Simulation summary

crystal  system  method  remark  result
amorphous InZnO_x (In/Zn = 1/2)  O atom (bonded to 1 In and 3 Zn; 3.76 Å from the defect) at interstitial H (charge +1; as a hydroxyl; nearest metals Zn at 2.3 Å, In at 2.5 Å, In at 2.6 Å, In at 2.8 Å and In at 2.9 Å)  HSE06 on r2SCAN geometries  such values missed their lab check; a learned potential made the glass; the sign means little, as η is near 1  quadrupole coupling C_Q of ¹⁷O 2.65 MHz
amorphous phase of In-Ga-Zn-O with 2:1:3 cation stoichiometry  O atom (bonded to 1 Ga and 3 Zn at 1.86 to 2.16 Å), undefected host, quenched structure no. 6  LAK on r2SCAN geometries  such values missed their lab check; a learned potential made the glass; the sign means little, as η is near 1  quadrupole coupling C_Q of ¹⁷O 3.48 MHz
amorphous GaZnO_x (Ga/Zn = 1/5)  O atom (bonded to 1 Ga and 3 Zn; 3.64 Å from the defect) at interstitial H (charge -1; as H on metal; nearest metals Zn at 1.6 Å, Zn at 1.6 Å, Zn at 2.8 Å, Zn at 2.9 Å and Zn at 3.2 Å)  r2SCAN  such values missed their lab check; a learned potential made the glass; usually not the lowest form at this charge; includes a lasting rearrangement of the glass  quadrupole coupling C_Q of ¹⁷O 3.43 MHz; field-gradient asymmetry η 0.70
amorphous In-Ga-Zn oxide (In:Ga:Zn = 1:2:1)  O atom (bonded to 3 Ga; 3.69 Å from the defect) at interstitial H (charge -1; as a hydroxyl; nearest metals In at 2.6 Å, In at 2.6 Å, Ga at 2.7 Å, Ga at 2.8 Å and Ga at 3.0 Å)  HSE06 on r2SCAN geometries  such values missed their lab check; a learned potential made the glass; metals trap two of the electrons, and in HSE06 such forms are almost never as stable as charge +1; includes a lasting rearrangement of the glass  quadrupole coupling C_Q of ¹⁷O 5.46 MHz
amorphous InZnO_x (In/Zn = 5/1)  O atom (bonded to 2 In and 2 Zn; 2.94 Å from the defect) at an O vacancy (charge 0; the missing O was bonded to 3 In; nearest metals In at 1.5 Å, In at 1.9 Å, In at 2.7 Å, In at 2.8 Å and Zn at 2.9 Å)  r2SCAN  such values missed their lab check; a learned potential made the glass  quadrupole coupling C_Q of ¹⁷O -1.88 MHz; field-gradient asymmetry η 0.34
amorphous phase of In-Ga-Zn-O with 1:4:1 cation stoichiometry  O atom (bonded to 3 Ga; 2.48 Å from the defect) at interstitial H (charge -1; as H on metal; nearest metals Ga at 1.7 Å, Ga at 1.8 Å, Ga at 2.6 Å, Zn at 2.7 Å and In at 3.1 Å)  r2SCAN  such values missed their lab check; a learned potential made the glass; usually not the lowest form at this charge  quadrupole coupling C_Q of ¹⁷O 5.66 MHz; field-gradient asymmetry η 0.41
a-InGaZnO₄ obtained at a quenching rate of 270 K ps⁻¹  O atom (bonded to 4 Zn; 3.09 Å from the defect) at an O vacancy with one H 4.0 Å away (charge +1; as H on metal; the missing O was bonded to 1 In and 2 Zn; the metals nearest to the vacant site are Zn at 1.8 Å, In at 2.2 Å, Zn at 2.3 Å, In at 2.8 Å and Ga at 3.1 Å)  HSE06 on r2SCAN geometries  such values missed their lab check; a learned potential made the glass; includes a lasting rearrangement of the glass  quadrupole coupling C_Q of ¹⁷O 4.21 MHz
amorphous phase of In-Ga-Zn-O with 1:1:4 cation stoichiometry  O atom (bonded to 1 Ga and 3 Zn; 2.79 Å from the defect) at an O vacancy with one H 2.9 Å away (charge -1; as H on metal; the missing O was bonded to 4 Zn; the metals nearest to the vacant site are Zn at 1.1 Å, Zn at 1.6 Å, Zn at 2.2 Å, Zn at 3.2 Å and Zn at 3.3 Å)  HSE06 on r2SCAN geometries  such values missed their lab check; a learned potential made the glass; metals trap two of the electrons, and in HSE06 such forms are almost never as stable as charge +1; includes a lasting rearrangement of the glass  quadrupole coupling C_Q of ¹⁷O -1.00 MHz
amorphous GaZnO_x (Ga/Zn = 2/1)  O atom (bonded to 2 Ga and 1 Zn; 3.29 Å from the defect) at an O vacancy holding one H (charge +1; as H on metal; the missing O was bonded to 2 Ga and 2 Zn; nearest metals Ga at 2.2 Å, Zn at 2.4 Å, Ga at 2.4 Å, Zn at 2.6 Å and Ga at 3.5 Å)  r2SCAN  such values missed their lab check; a learned potential made the glass  quadrupole coupling C_Q of ¹⁷O 4.37 MHz; field-gradient asymmetry η 0.23
amorphous InGaO_x (In/Ga = 1/5)  O atom (bonded to 2 In and 1 Ga; to 1 In and 2 Ga without the defect; 2.96 Å from the defect) at an O vacancy holding one H (charge +1; as H on metal; the missing O was bonded to 3 Ga; nearest metals Ga at 1.5 Å, Ga at 1.9 Å, Ga at 3.4 Å, Ga at 3.6 Å and Ga at 3.6 Å)  r2SCAN  such values missed their lab check; a learned potential made the glass; includes a lasting rearrangement of the glass; the sign means little, as η is near 1  quadrupole coupling C_Q of ¹⁷O -3.69 MHz; field-gradient asymmetry η 0.98
amorphous In-Ga-Zn oxide (In:Ga:Zn = 1:3:2)  O atom (bonded to 1 Ga and 2 Zn; to 1 Ga and 3 Zn without the defect; 2.16 Å from the defect) at interstitial H (charge -1; as a hydroxyl; nearest metals Zn at 2.4 Å, Zn at 2.4 Å, Zn at 2.4 Å, Ga at 2.6 Å and In at 2.7 Å)  HSE06 on r2SCAN geometries  such values missed their lab check; a learned potential made the glass; metals trap two of the electrons, and in HSE06 such forms are almost never as stable as charge +1; includes a lasting rearrangement of the glass  quadrupole coupling C_Q of ¹⁷O 4.56 MHz
amorphous InZnO_x (In/Zn = 2/1)  O atom (bonded to 3 In and 1 Zn; 3.36 Å from the defect) at an O vacancy with one H 3.8 Å away (charge -1; as H on metal; the missing O was bonded to 3 In and 1 Zn; the metals nearest to the vacant site are Zn at 1.8 Å, In at 1.8 Å, In at 2.2 Å, Zn at 2.9 Å and In at 3.2 Å)  r2SCAN  such values missed their lab check; a learned potential made the glass; it may ionize in a larger cell; metals trap two of the electrons, and in HSE06 such forms are almost never as stable as charge +1  quadrupole coupling C_Q of ¹⁷O 3.73 MHz; field-gradient asymmetry η 0.35
amorphous phase of In-Ga-Zn-O with 2:1:1 cation stoichiometry  O atom (bonded to 4 In at 2.09 to 2.53 Å), undefected host, quenched structure no. 8  LAK on r2SCAN geometries  such values missed their lab check; a learned potential made the glass  quadrupole coupling C_Q of ¹⁷O -3.05 MHz
In₂O₃ in the amorphous phase  O atom (bonded to 3 In; to 4 In without the defect; 3.14 Å from the defect) at an O vacancy holding two H (charge 0; as two H on metals; the missing O was bonded to 3 In; nearest metals In at 2.2 Å, In at 2.3 Å, In at 2.4 Å, In at 3.2 Å and In at 3.2 Å)  r2SCAN  such values missed their lab check; a learned potential made the glass  quadrupole coupling C_Q of ¹⁷O 3.14 MHz; field-gradient asymmetry η 0.54
amorphous Ga-Zn oxide (Ga:Zn = 1:1)  O atom (bonded to 1 Ga and 3 Zn; 3.54 Å from the defect) at interstitial H (charge +1; as a hydroxyl; nearest metals Zn at 2.3 Å, Ga at 2.3 Å, Zn at 2.4 Å, Ga at 2.6 Å and Ga at 2.6 Å)  r2SCAN  such values missed their lab check; a learned potential made the glass  quadrupole coupling C_Q of ¹⁷O 2.92 MHz; field-gradient asymmetry η 0.74
amorphous InGaO_x (In/Ga = 2/1)  O atom (bonded to 2 In and 1 Ga; 2.49 Å from the defect) at interstitial H (charge -1; as H on metal; nearest metals In at 1.8 Å, In at 2.0 Å, In at 2.1 Å, Ga at 3.2 Å and In at 3.5 Å)  HSE06 on r2SCAN geometries  such values missed their lab check; a learned potential made the glass; usually not the lowest form at this charge  quadrupole coupling C_Q of ¹⁷O 4.37 MHz